First-principles data

Formula, Space group, System, Method, Result
Ag4LaMg8, I4/mmm, "Pb_Ag center, 25% Pb doping", r2SCAN meta-GGA, lattice parameter a 10.02 Å; lattice constant c 5.735 Å; average distance from the dopant site to its 10 nearest neighbors 3.033 Å; relative change in volume per atom 4.531 %
24R-SiC, R3m, "Re substituting for Si (site 6 of 8), 4.17% Re", r2SCAN meta-GGA, lattice parameter a 3.092 Å; lattice constant c 60.72 Å; average distance from the dopant site to its 4 nearest neighbors 1.999 Å; relative change in volume per atom 1.304 %
CuScOS, R-3m, -, HSE06 hybrid DFT, lattice parameter a 3.637 Å; lattice constant c 28.67 Å; ρ_calc 4.748 g/cm^3; mean NN distance 2.199 Å; smallest interatomic separation 2.077 Å
Cs4RuO4, -, "(010) film, about 13 Å thick (on the ordered crystal's own axes)", DFT (PBEsol), lattice parameter a 6.633 Å; lattice constant b 10.29 Å; mean NN distance 2.294 Å; thickness d from the bottommost to the topmost atom 12.20 Å
IrCoGa2, Fm-3m, -, DFT (PBEsol), lattice parameter a 5.891 Å
TaSi2, P3212, "Pt_Si center, substituted fraction x = 1/18", r2SCAN meta-GGA, lattice parameter a 4.791 Å; lattice constant c 6.610 Å; average distance from the dopant site to its 14 nearest neighbors 2.857 Å; relative change in volume per atom 1.380 %
orthorhombic SnCd2O4, -, "Cl_O center (5-fold site), substituted fraction x = 1/16", r2SCAN meta-GGA, lattice parameter a 5.630 Å; lattice constant b 10.33 Å; lattice constant c 3.228 Å; average distance from the dopant site to its 5 nearest neighbors 2.598 Å; relative change in volume per atom 5.664 %
BiAs3Se6, P21/m, "Sb_Se center (site 2 of 6), substituted fraction x = 1/24", r2SCAN meta-GGA, lattice parameter a 11.71 Å; lattice constant b 3.851 Å; lattice constant c 12.66 Å; average distance from the dopant site to its 3 nearest neighbors 2.813 Å; relative change in volume per atom 1.261 %
γ-Ti3O5, C2/c, "Bi_Ti center (site 1 of 2), substituted fraction x = 1/12", r2SCAN meta-GGA, lattice parameter a 10.06 Å; lattice constant b 5.196 Å; lattice constant c 7.210 Å; average distance from the dopant site to its 6 nearest neighbors 2.309 Å; relative change in volume per atom 3.848 %
Ni3PtFe4, R3m, -, DFT (PBEsol), lattice parameter a 2.561 Å; lattice constant c 49.38 Å; ρ_calc 10.56 g/cm^3; mean NN distance 2.497 Å; smallest interatomic separation 2.459 Å
CuBaO6I, P312, "S_O center, 16.7% S doping", r2SCAN meta-GGA, lattice parameter a 5.329 Å; lattice constant c 5.984 Å; average distance from the dopant site to its 2 nearest neighbors 2.353 Å; relative change in volume per atom 9.411 %
AcLi2BS4, I-42m, "Sr_Ac center, substituted fraction x = 1/4", r2SCAN meta-GGA, lattice parameter a 6.358 Å; lattice constant c 7.486 Å; average distance from the dopant site to its 8 nearest neighbors 3.108 Å; relative change in volume per atom -0.363 %
SnBiSe, P3m1, -, r²SCAN+rVV10, lattice parameter a 4.312 Å; lattice constant c 11.25 Å; ρ_calc 7.455 g/cm^3; mean NN distance 2.902 Å; average layer-to-layer distance 11.25 Å
PdSe2, P21/c, -, rVV10, lattice parameter a 4.260 Å; lattice constant b 5.881 Å; lattice constant c 6.023 Å
chalcopyrite MgSiP2, -, "Zr_Mg center, substituted fraction x = 1/10", r2SCAN meta-GGA, lattice parameter a 5.723 Å; lattice constant c 10.22 Å; average distance from the dopant site to its 4 nearest neighbors 2.577 Å; relative change in volume per atom 0.652 %
Zn16CS15, P3m1, -, r2SCAN meta-GGA, lattice parameter a 7.563 Å; lattice constant c 12.33 Å